Simulation summary

compound, space group, case, functional, remark, result
Cs2MgI4, "I4/mmm, #139", -, DFT-LDA, -, CBM effective mass 0.40 mₑ
Li2IrI2Br4, "C2/m, #12", -, PBEsol+SOC, doubtful: it includes the strain energy of another functional's geometry, Li2IrBr6–Li2IrI6 mixing energy (P-31m endmembers as reference) -1.685 meV/atom
HgZnSe2, P-4m2, "B substituting for Zn, 1 in 8", BEEF-vdW, -, energy of substitution 2.71 eV
LaLuO3, "P63/mmc, #194", "neutral Lu vacancy, 30-atom cell, from the pure elements", HSE06 hybrid DFT, doubtful: it includes the strain energy of another functional's geometry, formation enthalpy 14.67 eV
Ti2Cr, I4/mmm, "(101) surface, 14.5 Å film", DFT-LDA, doubtful: it includes the strain energy of another functional's geometry, surface energy per unit area 2.68 J/m²
orthorhombic SrSnO3, "Pnma, #62", "Ag dopant on a Sr site, 1 in 8", r2SCAN meta-GGA, -, lattice parameter along the a axis 5.722 Å; lattice constant b 8.060 Å; c 5.706 Å; mean dopant-site bond length (CN = 8) 2.726 Å; volume change per atom -0.745 %
AgAlTe2, "I-42d, #122", "Hf dopant on an Al site, 1 in 10", r2SCAN+D3(BJ)-ATM, -, cell spin magnetic moment 1 μB; maximum local spin moment 0.550 μB
Ca2Cu3AlSn4, "P-4m2, #115", -, r2SCAN meta-GGA, -, DOS near EF (about ±0.4 eV) 0.260 states/eV per atom
PtAg2(10-11) surface, "P-3m1, #164", 9.2 Å film, MGGAC, -, electron work function 4.61 eV
Mg2YIn3, Cmmm, "(100) surface, 6.8 Å film", r2SCAN meta-GGA, -, surface energy per unit area 0.86 J/m²
LaScGeO5, "C2/c, #15", "Zr dopant on a La site, 1 in 4", TASK, -, cell spin magnetic moment 1 μB; maximum local spin moment 0.749 μB
Pd2Ni2GeSi, "P4mm, #99", "neutral Pd vacancy (next to 4 Ge, 4 Ni, 4 Pd and 1 Si), 24-atom cell, from the pure elements", PET-MAD-S 1.6 (machine-learned potential), -, formation enthalpy 1.55 eV
Sc3GaO, -, "(110) surface slab, about 13 Å thick (on the ordered crystal's own axes), with Y for the outermost Sc", HSE06 hybrid DFT, -, electron work function 2.81 eV
Pt4S6SeTe, "P3m1, #156", "neutral Pt vacancy (site 4 of 4), 36-atom cell", r2SCAN+D3(BJ), -, "avg. 1NN radial relaxation around the defect (+ outward, − inward) 0.083 Å; largest host-atom relaxation distance 0.280 Å"
IrSb, P63/mmc, -, PET-MAD-S 1.6 (machine-learned potential), -, volume 19.7 Å3/atom
KLi6TaO6, R-3m, "neutral K vacancy, 56-atom cell, from the pure elements", SevenNet-0+D3(BJ) (machine-learned potential), -, formation enthalpy 2.32 eV
CoCr2Te4, C2/m, "(001) surface, 11.6 Å film", HSE06 hybrid DFT, -, total magnetic moment per atom 1.02 μB per atom
GeRhTe3, "R-3, #148", "2D sheet, 2 layers", r2SCAN meta-GGA, -, EA 4.38 eV
Nb3Ni5Sb5(100) surface, "C2, #5", 13.8 Å film, DFT-LDA, doubtful: it includes the strain energy of another functional's geometry, surface energy per unit area 1.97 J/m²
Fe4PtPd2Ni3, P4mm, "Co substituting for Fe (site 4 of 4), 25% Co", HSE06 hybrid DFT, -, DOS near EF (about ±0.4 eV) 0.475 states/eV per atom; spin polarisation near the Fermi level -53.06 %; cell spin magnetic moment 14.7 μB; maximum local spin moment 3.363 μB
CoPtZn2, "P4/mmm, #123", -, PBEsol+DMFT, -, maximum PM-phase persistent d-shell moment 0.952 μB; instantaneous d-shell moment (maximum over sites) 1.553 μB
Ca2Cr3O8, "C2/m, #12", -, BEEF-vdW, doubtful: it includes the strain energy of another functional's geometry, ΔHf -2.35 eV per atom
Ti5Se4, "I4/m, #87", "Sn dopant on a Ti site (7-fold site), 1 in 15", r2SCAN+D3(BJ)+SOC, doubtful: it includes the strain energy of another functional's geometry, energy of substitution 3.23 eV
Po, R-3m, "(11-20) surface, 11.9 Å film", SG4, -, surface energy per unit area 0.38 J/m²